Calculated properties

HAlO2, neutral O vacancy (3-fold site) in a sheet, 32-atom cell | HSE06 (remark: doubtful) | ionization potential (IP): 7.16 eV
Mo6PtAl (space group Pm-3, cubic) | PBEsol | unit cell dimension a: 4.936 Å
(110) β-YPS surface (space group C2/m, monoclinic), 16.3 Å film | SevenNet-0 (machine-learned potential) | surface energy per unit area: 0.98 J m-2
wurtzite magnesium telluride (space group P63mc, hexagonal), v(Mg)[0] defect, 36-atom cell, Te-rich | r2SCAN | formation enthalpy: 2.35 eV
ordered AlAs0.25P0.25Sb0.5 (space group Pm, monoclinic) | PBEsol | density: 3.749 g/cm³ | ⟨dNN⟩: 2.474 Å | avg. distance from As to its 4 NNs: 2.506 Å | avg. distance from P to its 4 NNs: 2.448 Å
ordered Cs0.75Rb0.25GaS2 (space group C2, monoclinic) | PBE | me*: 0.33 mₑ
K2Pb3P (space group R-3m, rhombohedral) | PBE (remark: doubtful: the cell and its end members may not have kept one structure) | enthalpy of mixing ΔH_mix from the Fd-3m end members KPb2 and KP2: -26.00 meV atom⁻¹
LaZn2 (space group Imma), (110) surface, 3.9 Å film | PBEsol | surface energy per unit area: 1.22 J m-2
TaMoS2Se2 (space group P-6m2, hexagonal), P(S) defect, 1 in 8 | PBE (remark: doubtful: it includes the strain energy of another functional's geometry) | substitution energy E_sub: 1.36 eV
tistarite (dititanium trioxide), Zr(Ti) defect, 6.25% Zr | GFN1-xTB (tight binding) | density of electronic states g(E) within roughly 0.4 eV on either side of the Fermi level: 1.396 states/eV per atom
(110) IrInBi surface (space group F-43m, cubic), 4.6 Å film | PW91 | theoretical bandgap energy: 0.00 eV
ordered Ge1.5Si1.5N4 (space group Pm, monoclinic), v(Ge)[0] defect (site 2 of 3), 28-atom cell, from the pure elements | SevenNet-0+D3(BJ) (machine-learned potential) | formation enthalpy: 8.82 eV
InSbSeTe2 (space group R3m, rhombohedral), atomically thin sheet, 1 layer | vdW-DF-C09 (remark: doubtful) | ionization potential (IP): 4.81 eV
(110) Heusler MnRh2Ge surface (space group Fm-3m, cubic), 6.4 Å film | CHGNet 0.3.0 (machine-learned potential) | surface energy per unit area: 0.82 J m-2
BaLaCuBO5 (space group P4bm) | PBEsol | density of electronic states g(E) within roughly 0.4 eV on either side of the Fermi level: 0.102 states/eV per atom
ilmenite-type lithium metaniobate | r2SCAN | mh* (harmonic average over directions): 1.819 mₑ
tetragonal BiOBr (space group P4/nmm), neutral O interstitial, 24-atom cell, from the pure elements | LDA (remark: doubtful: it includes the strain energy of another functional's geometry) | formation enthalpy: 0.27 eV
ordered ZrGe0.5Si0.5O4 (space group I-4, tetragonal), Si(Zr)[0] defect (site 1 of 2), 24-atom cell, from the pure elements | r2SCAN (remark: doubtful: it includes the strain energy of another functional's geometry) | formation enthalpy: 7.26 eV
(110) alpha-thorium disilicide surface, 7.2 Å film | r2SCAN+SOC | work function: 3.75 eV
Nb2W2Mo (space group C2/m, monoclinic) | LDA | separation of the closest pair of atoms: 2.665 Å
TiAl4, (001) thin film, about 10 Å thick ({310} on the underlying cubic axes), with Pt for the outermost Al | PBE | work function: 4.71 eV
(110) fcc aluminium surface, 7.1 Å film | PBE | theoretical bandgap energy: 0.00 eV [measured: bulk Al (Fm-3m): band gap = 0 eV (a metal, no gap)]
(010) ordered Ta0.25Nb0.75O2 surface (space group Cmmm, orthorhombic), 7.0 Å film | PBE | work function: 3.92 eV
(001) fcc copper surface, 7.1 Å film | revPBE (remark: doubtful: it includes the strain energy of another functional's geometry) | surface energy per unit area: 1.24 J m-2 [measured: Cu (Fm-3m): mean surface energy = 1.7 J/m² (approximate, solid-vapour)]